At the HSE06 level, Rb$_2$HfF$_6$ (space group P$\bar{3}$m1) shows a computed smallest direct band-gap energy E$_g$,dir of 9.66 eV.
At the r2SCAN+rVV10 level, CoVO(PO$_4$) (space group C2/c) shows a computed smallest direct band-gap energy E$_g$,dir of 0.41 eV.
According to HSE06, Rb$_5$I$_3$BrCl (space group Imm2) has a computed smallest direct band-gap energy E$_g$,dir of 4.87 eV.
According to PBE, NaCuO$_2$ (space group C2/m) has a computed smallest direct band-gap energy E$_g$,dir of 0.88 eV.
Measurements on Li2S (Fm-3m) find a density of 1.66 g/cm³. At the r2SCANh level, antifluorite Li$_2$S shows a computed smallest direct band-gap energy E$_g$,dir of 5.55 eV, a ρ of 1.66 g/cm³ and an E$_{compound}$ − E$_{competing}$ phases of -798 meV per atom.
According to HSE06, MgGaSe$_2$Br (space group P3m1) has a computed smallest direct band-gap energy E$_g$,dir of 1.98 eV.
At the HSE06 level, Rb$_2$SrS$_2$ (space group Ibam) shows a computed smallest direct band-gap energy E$_g$,dir of 3.40 eV.
At the r2SCAN+U+rVV10 level, LiMnO2 (space group Pnnm) shows a computed smallest direct band-gap energy E$_g$,dir of 2.16 eV.
At the HSE06 level, NaNi2AlO6 (space group C2/m) shows a computed smallest direct band-gap energy E$_g$,dir of 2.89 eV.
According to PBE0, potassium hexafluorobismuthate(V) (KBiF6) (space group I4/m, No. 87) has a computed smallest direct band-gap energy E$_g$,dir of 6.65 eV, a ρ of 2.98 g/cm³ and an E$_{compound}$ − E$_{competing}$ phases of -79 meV per atom.
According to HSE06, SrGeTeO$_6$ (space group P312) has a computed smallest direct band-gap energy E$_g$,dir of 5.43 eV, a ρ of 5.26 g/cm³ and an E$_{compound}$ − E$_{competing}$ phases of -64 meV per atom.
According to HSE06, KBe$_2$H$_5$ (space group P6mm) has a computed smallest direct band-gap energy E$_g$,dir of 4.71 eV.